Na2HfI6 (R-3, no. 148) was studied in HSE06, where its computed band gap equals 3.1 eV. Si, doped with 10^18 cm⁻³ Ga and 10^19 cm⁻³ C, grown at 1000 °C was studied in VASP (PBEsol) (remark: an upper limit), where its log10 of the number of compensating elementary charges per cm³ equals 12. Within r2SCAN, sodium orthovanadate (Na3VO4) (Pnma, no. 62) (nonmagnetic calculation) is found to have an average volume per atom of 12 A^3/atom. the Si(001) surface with 2 Cl and 1 O atoms added (configuration 24084d) was studied in r2SCAN, where its energy difference ΔE with respect to the starting configuration equals -0.79 eV. wolframite-type zinc molybdate was studied in r2SCAN+rVV10, where its ΔEf equals -2.0 eV/atom. Experimentally, ZnMoO4 (P-1) has a formation enthalpy of -1139.7 kJ/mol, or -1.9687 eV/atom. Nb2CSe2 (R-3m, no. 166) was studied in r2SCAN+rVV10, where its average volume per atom equals 18 A^3/atom. Within r2SCAN, TiFeOsSi (F-43m) is found to have an average volume per atom of 13 A^3/atom. Within r2SCAN, Gd7Y3Pd6 (P-62m) is found to have a maximum magnetic moment on an individual atom of 7.22 μB, a μ0M of 0.00 T, an absolute spin polarisation at the Fermi level of 0.0 % and a ferromagnetic stabilization energy relative to the lowest competing magnetic order of -7 meV per magnetic atom. Within our DFT code (r2SCAN), Au(100)|NiO|MgO at +1% strain is found to have a WF of 2.96 eV, an ordering energy of 109 meV, a film force per width F/w of 6.62 N/m and a work of separation of 0.769 J m⁻². HfO2: monoclinic HfO2 with 1 Al and 1 N added, and 1 Hf and 2 O removed, in charge state −2, structure 74cc89 was studied in our DFT code (PBEsol), where its energy difference ΔE with respect to the starting configuration equals 0.38 eV. the (010) CeOs2RhB2 surface (Cmmm, no. 65) was studied in r2SCAN, where its γ_surf equals 2.2 J m⁻². Within r2SCAN+rVV10, the (0001) RbTa2AsS2 surface (P63/mmc, no. 194) is found to have a γ_surf of 0.5 J m⁻². Within r2SCAN+rVV10, TlAlF6 (P42/m) is found to have a ΔEf of -2.9 eV/atom. Within r2SCAN, the (105) AcTlSi surface (Imma, no. 74) is found to have an electron work function of 3.6 eV. Within our DFT code (PBE-D3), SiO2 (ATO framework) with 6 NH linkages is found to have a bulk modulus under uniform strain of 33.3 GPa, a refractive index of 1.507 and an ε(0) of 4.01. Within r2SCAN+rVV10, Zr2InN (P63/mmc) is found to have an average volume per atom of 17 A^3/atom. BaZr2SeS3 (I4/mmm, no. 139) was studied in r2SCAN+rVV10, where its ΔEf equals -2.0 eV/atom. Within r2SCAN, Nb4NiP (P4/mcc, no. 124) is found to have a net magnetization of 0.0 Bohr magnetons per atom. RbMgBO3 (P213, no. 198) was studied in r2SCAN, where its average volume per atom equals 14 A^3/atom. inverse perovskite Ba3PbO was studied in r2SCAN+rVV10, where its net magnetization equals 0.0 Bohr magnetons per atom. Within PBE, the (001) CsRh2Si2 surface (I4/mmm, no. 139) is found to have an electron work function of 1.2 eV. Within r2SCAN, GdCuOSe (P4/nmm, no. 129) is found to have a maximum magnetic moment on an individual atom of 6.84 μB, a μ0M of 0.00 T and a ferromagnetic stabilization energy relative to the lowest competing magnetic order of -4 meV per magnetic atom. Within r2SCAN, the (100) ZnAl8As9 surface (I-4m2, no. 119) (same facet, different termination) is found to have an electron work function of 5.7 eV. Within r2SCAN, Cs4RbF5 (I4/m, no. 87) is found to have a net magnetization of 0.0 Bohr magnetons per atom.